At the perturbation theory (r2SCAN) level, AgGaTeS (space group Pna21) (temperature: 900, bands: hse06, carriers: electrons, doping: 19) shows an electronic dielectric constant supplied to AMSET of 7.6.
At the r2SCAN level, BiCu2BS4 (space group P3121) shows a density of 5.55 g/cm³, a formation energy with respect to competing phases of 49 meV per atom and a cohesive energy (E_coh) of 3.86 eV atom⁻¹.